We ran MACE-MPA-0 (machine-learned potential) on In4AlGaP4Sb2 [P1, triclinic] and found that its bulk elastic modulus is 61 GPa. We ran PBEsol on Al6AsN5 [P31m, trigonal] and found that its bulk elastic modulus is 167 GPa. We ran PET-MAD-S 1.6 (machine-learned potential) on KLiCdS2 [I-4m2, tetragonal] and found that its bulk elastic modulus is 27 GPa. We ran HSE06 on Ba2GaSbO6 [Fm-3m, cubic] and found that its bulk elastic modulus is 159 GPa. When Mg4Ag3PtSb4 [P-43m, cubic] is calculated with PBEsol, the bulk elastic modulus is 74 GPa. We ran HSE06 on Ti3Cu [Fm-3m, cubic] and found that its bulk elastic modulus is 112 GPa. We ran LDA on Ge9Si [I-4, tetragonal] and found that its bulk elastic modulus is 75 GPa. When GaAl5P3Sb3 [Pmm2, orthorhombic] is calculated with r²SCAN, the bulk elastic modulus is 70 GPa. We ran MACE-MPA-0 (machine-learned potential) on HfTaNi4Si4 [Cmmm, orthorhombic] and found that its bulk elastic modulus is 170 GPa. When NaO3 [P2_1, monoclinic] is calculated with PBEsol, the bulk elastic modulus is 22 GPa. We ran r²SCAN on Si2TeS3 [C2, monoclinic] and found that its bulk elastic modulus is 26 GPa. When Cu7Ag [Fm-3m] is calculated with EAM (force field), the bulk elastic modulus is 113 GPa.